{"formula": "HfZrTi2S8", "sg": "No. 35", "case": "biaxially strained by +2% in the (001) plane, cell otherwise fixed", "xc": "DFT (PBE)", "average nearest-neighbor distance [Å]": 2.407, "minimum first-shell coordination distance d_min of S [Å]": 2.324, "distance from sulfur to the furthest atom in its first coordination sphere [Å]": 2.659}
{"formula": "Ga4P3As", "sg": "No. 8", "case": "under uniaxial strain of +3% in the [010] direction, other dimensions fixed", "xc": "DFT (PBE)", "average nearest-neighbor distance [Å]": 2.404, "minimum first-shell coordination distance d_min of P [Å]": 2.383, "distance from phosphorus to the furthest atom in its first coordination sphere [Å]": 2.441}
{"formula": "SrCaGe", "sg": "No. 62", "case": "using the SrCaSi cell parameters", "xc": "DFT (PBEsol)", "average nearest-neighbor distance [Å]": 3.085, "average of the 9 shortest interatomic distances from the Ge site [Å]": 3.255}
{"formula": "wurtzite zinc monoxide", "sg": "No. 186", "case": "biaxially strained by +1.5% in the (0001) plane, cell otherwise fixed", "xc": "DFT (PBE)", "average nearest-neighbor distance [Å]": 2.024, "minimum first-shell coordination distance d_min of Zn [Å]": 2.024, "distance from zinc to the furthest atom in its first coordination sphere [Å]": 2.030}
{"formula": "Al3GaP4", "sg": "No. 8", "case": "under uniaxial strain of +3.6% in the [010] direction, other dimensions fixed", "xc": "DFT (PBEsol)", "average nearest-neighbor distance [Å]": 2.382, "minimum first-shell coordination distance d_min of Al [Å]": 2.381, "distance from aluminum to the furthest atom in its first coordination sphere [Å]": 2.404}
{"formula": "Cd2Sn3O8", "sg": "No. 12", "case": "using the Zn2Sn3O8 cell parameters", "xc": "DFT (PBEsol)", "average nearest-neighbor distance [Å]": 2.042, "average of the 5 shortest interatomic distances from the Cd site [Å]": 2.197}
{"formula": "InAl2AsSb2", "sg": "P3m1", "case": "on the lattice of GaAl2AsSb2", "xc": "DFT (PBE)", "average nearest-neighbor distance [Å]": 2.595, "average of the 4 shortest interatomic distances from the In site [Å]": 2.692}
{"formula": "Pr2CuO4", "sg": "I4/mmm", "case": "+2.4% shear strain between [100] and [001]", "xc": "DFT (PBEsol)", "average nearest-neighbor distance [Å]": 2.153, "minimum first-shell coordination distance d_min of O [Å]": 1.955, "distance from oxygen to the furthest atom in its first coordination sphere [Å]": 2.318}